clean β-Ga2O3(010) slab, surface O atom (bonded to 2 Ga, and to Al of the adsorbate; level with the adsorbate-free surface's top heavy atom) beside reacted AlEt3 (split into C4H10Al (on Ga and O) and C2H5 (on Ga)), 0.73 nm⁻² coverage by HSE06 ΔSCF on r2SCAN+rVV10 geometries (remark: its lab check passed, but had no case like this; the surface is metastable, as it has a lower form; other products may be lower) => O 1s BE (vs. E_vac of the adsorbate-free surface, one-point calibration to experiment) 536.76 eV, XPS chemical shift of O 1s from the substrate component 0.46 eV
hydroxylated wurtzite ZnO(0001) (5.6 bridging OH/nm²), O atom (in CHO2; bonded to C, and to Zn of the surface; one of 2 alike) of the adsorbed product of the step OH* + HCOOH → O2CH* + H2O, 0.92 nm⁻² coverage by PBEsol ΔSCF on r2SCAN+rVV10 geometries (remark: the slab has an unscreened polarization field; the slab's own field lowers the top's lines by roughly 0.2 eV against the substrate's; the product may have lower forms) => O 1s BE (vs. E_vac of the adsorbate-free surface, one-point calibration to experiment) 535.63 eV, XPS chemical shift of O 1s from the substrate component 2.11 eV
low-cristobalite SiO2 (101) facet terminated by single silanols at 4.9/nm², O atom (in C4H12NO3Si; bonded to H and O; accepting an H bond from O, donating an H bond to O) of the adsorbed product of the step O-SiH2(NHtBu)* + O3 → O-SiH(NHtBu)(OOOH)* (earlier: SiH2(NHtBu)2 binds at O-H and loses NHtBu as tBuNH2), 0.61 nm⁻² coverage by HSE06 ΔSCF on r2SCAN+rVV10 geometries (remark: its lab check passed, but had no case like this; the product may have lower forms; less sure, as electrons probably drifted into a level that the hole pulls down) => O 1s BE (vs. E_vac of the adsorbate-free surface, one-point calibration to experiment) 539.58 eV, XPS chemical shift of O 1s from the substrate component 1.63 eV
OH-terminated m-ZrO2(001) (7.5 bridging OH nm⁻²), surface O atom (bonded to 2 Zr, and to Ta of the adsorbate; 0.6 Å below the adsorbate-free surface's top heavy atom; one of 2 alike) beside the adsorbed product of the step O-H* + Ta(NtBu)(NEt2)3 → O-Ta(NtBu)(NEt2)2* + HNEt2, 0.93 nm⁻² coverage by PBEsol ΔSCF on r2SCAN+rVV10 geometries (remark: its lab check passed, but had no case like this; the product may have lower forms) => O 1s BE (vs. E_vac of the adsorbate-free surface, one-point calibration to experiment) 534.77 eV, XPS chemical shift of O 1s from the substrate component -0.36 eV
bare monoclinic HfO2(-111), surface O atom (bonded to 2 Hf, and to Zr of the adsorbate; 0.1 Å above the adsorbate-free surface's top heavy atom) beside intact adsorbed Zr(NMe2)4, coverage 0.76 per nm² by r2SCAN ΔSCF on r2SCAN+rVV10 geometries (remark: its lab check passed, but had no case like this) => O 1s BE (vs. E_vac of the adsorbate-free surface, one-point calibration to experiment) 534.78 eV, XPS chemical shift of O 1s from the substrate component -0.71 eV, O 1s CLS in the initial-state approximation, relative to the substrate peak -0.68 eV, ΔBE_final(O 1s) vs. substrate peak -0.03 eV
amorphous Al2O3 between Mo(110) electrodes with 6.2 more O per nm², O atom (bonded to 1 Al at 1.78 Å, 2 Mo at 2.02 to 2.15 Å and 1 La at 2.35 Å; bonded to the added La; 1.4 Å outside the electrode's outer plane) at La on Mo's site (0.6 Å outside the electrode's outer plane) in a stack by LAK ΔSCF on r2SCAN geometries (remark: atoms' shifts narrowly missed their lab check; one small model of the interface; the stack has a lower, rebuilt form; the oxide's binding energies are probably too high) => O 1s core-electron binding energy (CEBE) from the Fermi level, with one-line calibration to experiment 530.63 eV
amorphous Si2N2O surface bearing 1.7 NH2, 3.4 OH and 3.4 NH nm⁻², surface O atom (bonded to Si, and to W of the adsorbate; 1.1 Å below the adsorbate-free surface's top heavy atom) beside intact adsorbed WF6, 0.85 nm⁻² coverage by PBEsol ΔSCF on r2SCAN+rVV10 geometries (remark: its lab check passed, but had no case like this; one small patch, and a learned potential made the glass; the surface is metastable, as it has a lower form; a bond of the surface opens) => O 1s BE (vs. E_vac of the adsorbate-free surface, one-point calibration to experiment) 536.57 eV, XPS chemical shift of O 1s from the substrate component 0.22 eV
OH/H-terminated Si(100)-(2×1) (one of each per dimer, all OH on the same side of the dimer row), surface O atom (bonded to H and Si, and to Ga of the adsorbate; 0.1 Å below the adsorbate-free surface's top heavy atom) beside the adsorbed product of the step O-H* + GaMe3 → O-GaMe2* + CH4, 0.85 nm⁻² coverage by r2SCAN ΔSCF on r2SCAN+rVV10 geometries (remark: its lab check passed, but had no case like this; the surface is metastable, as it has a lower form; the product may have lower forms) => O 1s BE (vs. E_vac of the adsorbate-free surface, one-point calibration to experiment) 537.40 eV
Ir(111)-(2×2) with 0.25 ML of O in fcc sites, surface O atom (bonded to Ir, and to Mo of the adsorbate; 0.8 Å above the adsorbate-free surface's top heavy atom) beside intact adsorbed MoCl5, 0.98 nm⁻² coverage by r2SCAN ΔSCF on r2SCAN+rVV10 geometries (remark: its lab check passed, but had no case like this; may be in another magnetic state; at best metastable, as a reacted form is lower; a bond of the surface opens) => EB(O 1s) (EF = 0, calibrated to one experimental line) 530.03 eV
(10-10) surface of AlN with one OH group bound to each outermost aluminum atom and one hydrogen atom to each outermost nitrogen atom, O atom (bonded to Mo; one of 2 alike) of intact adsorbed MoO2Cl2, 1.08 nm⁻² coverage by PBEsol ΔSCF on r2SCAN+rVV10 geometries (remark: its lab check passed, but had no case like this; the surface is metastable, as it has a lower form) => O 1s BE (vs. E_vac of the adsorbate-free surface, one-point calibration to experiment) 535.76 eV
hydroxylated (001) surface of anatase TiO2 with 4.7 terminal OH groups per nm², surface O atom (bonded to 2 Ti, and to Si of the adsorbate; 0.7 Å below the adsorbate-free surface's top heavy atom) beside intact adsorbed SiHCl3, 0.78 nm⁻² coverage by HSE06 ΔSCF on r2SCAN+rVV10 geometries (remark: its lab check passed, but had no case like this; the real surface's full reconstruction is left out) => O 1s BE (vs. E_vac of the adsorbate-free surface, one-point calibration to experiment) 536.94 eV, XPS chemical shift of O 1s from the substrate component 1.18 eV
chlorinated α-Al2O3(0001), with 5.1 terminal Cl and 5.1 bridging OH per nm², surface O atom (bonded to 3 Al, and to Al of the adsorbate; 2.7 Å below the adsorbate-free surface's top heavy atom) beside the adsorbed product of the step O-H* + AlMe2(OiPr) → O-AlMe(OiPr)* + CH4, coverage 0.73 per nm² by PBEsol ΔSCF on r2SCAN+rVV10 geometries (remark: its lab check passed, but had no case like this; the product may have lower forms) => O 1s BE (vs. E_vac of the adsorbate-free surface, one-point calibration to experiment) 538.13 eV, XPS chemical shift of O 1s from the substrate component 0.08 eV